{"compound": "Ce₂O₂S(112̄0)", "space_group": "#164", "system": "7.8 Å film", "method": "hybrid DFT (HSE06)", "remark": "doubtful", "calculated band gap Eg [eV]": 1.68}
{"compound": "Fe₄Co₃Ni", "space_group": "#47", "system": "neutral vacancy on the Co sublattice (14-fold site), 32-atom cell", "method": "DFT (r2SCAN)", "maximum displacement of a host atom from its unrelaxed position [Å]": 0.116}
{"compound": "RuPt", "space_group": "#166", "method": "PBEsol+DMFT", "calculated band gap Eg [eV]": 0.00}
{"compound": "Ag₂GeS₂Se", "space_group": "#36", "method": "DFT (PBEsol)", "lowest zone-center optical phonon frequency (negative if imaginary) [cm-1]": 27.68}
{"compound": "BaIrO3", "space_group": "C2/c", "system": "Gd substituting for Ba (10-fold site), 1 in 6", "method": "DFT (PBEsol)", "substitutional energy [eV]": -1.05}
{"compound": "La₃Co(001)", "space_group": "#62", "system": "13.0 Å film", "method": "DFT (r2SCAN)", "density of electronic states g(E) within roughly 0.2 eV on either side of the Fermi level [states/eV per atom]": 1.145}
{"compound": "ScPdAu₄", "space_group": "#12", "method": "DFT (r2SCAN)", "volume per atom [A^3/atom]": 17.2}
{"compound": "In₂Al₃Ga₃P₆Sb₂", "space_group": "#8", "method": "DFT (r2SCAN)", "ΔH_mix relative to InGa₃P₃Sb (P3m1) and InAl₃P₃Sb (P3m1) [meV atom⁻¹]": 1.981}
{"compound": "ordered Sn₀.₁₈₇₅Si₀.₈₁₂₅", "space_group": "#8", "method": "DFT-LDA", "calculated electronic gap between occupied and empty levels [eV]": 0.119}
{"compound": "MnPtCu2", "space_group": "P4/mmm", "system": "neutral Mn-on-Pt antisite, 32-atom cell", "method": "DFT (r2SCAN)", "density of electronic states g(E) within roughly 0.4 eV on either side of the Fermi level [states/eV per atom]": 0.298, "electron spin polarization in an energy window around EF [%]": -22.67, "M_tot per cell [μ_B]": 40.36, "maximum local spin moment [μ_B]": 4.154}
{"compound": "AlSiP3", "space_group": "Pnma", "system": "(001) surface, 12.1 Å film", "method": "hybrid DFT (HSE06)", "ionization potential (IP) [eV]": 5.55}
{"compound": "CrMn₂Si(110)", "space_group": "#225", "system": "3.9 Å film", "method": "PBEsol+SOC", "remark": "doubtful", "surface formation energy [J/m²]": 2.71}
{"compound": "wolframite-type NiMoO₄", "space_group": "#13", "system": "N substitutional on O (next to 1 Mo and 2 Ni), 1 in 16", "method": "r2SCAN+rVV10", "remark": "not the ground state", "M_tot per cell [μ_B]": 7, "maximum local spin moment [μ_B]": 1.602}
{"compound": "Fe₄CoNi₁₁", "space_group": "#12", "system": "neutral vacancy on the Fe sublattice (next to 1 Co and 11 Ni), 48-atom cell", "method": "DFT (r2SCAN)", "density of electronic states g(E) within roughly 0.4 eV on either side of the Fermi level [states/eV per atom]": 0.558, "electron spin polarization in an energy window around EF [%]": -52.52, "M_tot per cell [μ_B]": 62.12, "maximum local spin moment [μ_B]": 3.174}
{"compound": "Ir₃Rh₂(110)", "space_group": "#139", "system": "3.8 Å film", "method": "DFT (r2SCAN)", "average nearest-neighbor distance [Å]": 2.547, "height difference between the highest and lowest nuclei in the film [Å]": 1.844, "minimum atomic pair distance r_min [Å]": 2.484}
{"compound": "Au₂Ag₃Zn₆", "space_group": "#12", "method": "DFT (PBEsol)", "volume per atom [A^3/atom]": 16.1}
{"compound": "Mg₂C₃", "space_group": "#12", "system": "N substitutional on C (5-fold site), 1 in 36", "method": "hybrid DFT (HSE06)", "remark": "doubtful: it includes the strain energy of another functional's geometry", "substitutional energy [eV]": 0.00}
{"compound": "HfNb₂VN₄", "space_group": "#156", "system": "neutral vacancy on the N sublattice (next to 3 Hf, 1 N and 3 V), 32-atom cell", "method": "DFT (PBEsol)", "density of electronic states g(E) within roughly 0.4 eV on either side of the Fermi level [states/eV per atom]": 0.390}
{"compound": "CaP₂O₄H₄", "space_group": "#15", "system": "F substitutional on O (2-fold site), 1 in 16", "method": "DFT (r2SCAN)", "calculated largest energy gap near the Fermi level [eV]": 2.785, "calculated electronic gap between occupied and empty levels [eV]": 2.077}
{"compound": "K₂AgCuF₆", "space_group": "#139", "system": "neutral vacancy on the F sublattice, 30-atom cell", "method": "v2-sregTM", "density of electronic states g(E) within roughly 0.4 eV on either side of the Fermi level [states/eV per atom]": 0.319}
{"compound": "NaLiMnBr₂Cl₂", "space_group": "#6", "method": "SCAN", "remark": "doubtful: it includes the strain energy of another functional's geometry", "ΔH_mix relative to Li₂MnBr₂Cl₂ (Pmm2) and Na₂MnBr₂Cl₂ (Pmm2) [meV atom⁻¹]": -1.748}
{"compound": "TaNbRu₄Rh₂", "space_group": "#25", "method": "MS-B86bl", "density of electronic states g(E) within roughly 0.4 eV on either side of the Fermi level [states/eV per atom]": 0.914}
{"compound": "CsNa₂F₃(010)", "space_group": "#71", "system": "6.9 Å film", "method": "HSE12s", "calculated direct gap Eg,dir [eV]": 6.882}
{"compound": "Ag7Al", "space_group": "P4/mmm", "system": "neutral Ag vacancy (site 3 of 4), 32-atom cell", "method": "hybrid DFT (HSE06)", "remark": "doubtful", "density of electronic states g(E) within roughly 0.4 eV on either side of the Fermi level [states/eV per atom]": 0.266}
{"compound": "KNbO₃", "space_group": "#38", "method": "hybrid DFT (HSE06)", "calculated largest energy gap near the Fermi level [eV]": 3.409, "calculated electronic gap between occupied and empty levels [eV]": 3.409}
{"compound": "Ga₆As₄PSb", "space_group": "#1", "method": "hybrid DFT (HSE06)", "calculated density [g/cm3]": 5.099, "average nearest-neighbor distance [Å]": 2.438, "lattice parameter along the a axis [Å]": 6.999, "b-axis length [Å]": 7.002, "lattice parameter c [Å]": 7.072, "mean P–neighbor distance (4 nearest neighbors) [Å]": 2.404}
{"compound": "YInSe₂", "space_group": "#160", "method": "hybrid DFT (HSE06)", "calculated band gap Eg [eV]": 0.84}
{"compound": "Ni5As", "space_group": "C2/m", "method": "DFT (r2SCAN)", "lattice parameter along the a axis [Å]": 5.038, "b-axis length [Å]": 6.959, "lattice parameter c [Å]": 7.575}
{"compound": "Ru₂Pt₃", "space_group": "#166", "system": "Au substitutional on Pt (next to 12 Pt), 1 in 21", "method": "HISS", "density of electronic states g(E) within roughly 0.4 eV on either side of the Fermi level [states/eV per atom]": 0.754}
{"compound": "Cs4KAu5", "space_group": "P4/mmm", "method": "TASK", "calculated direct gap Eg,dir [eV]": 2.640}
{"compound": "ordered Ba₀.₇₅Sr₀.₂₅(100)", "space_group": "#12", "system": "9.2 Å film", "method": "vdW-DF", "work function [eV]": 0.56}
{"compound": "BeCN₂(100)", "space_group": "#119", "system": "5.9 Å film", "method": "MGGAC", "ionization potential (IP) [eV]": 6.51}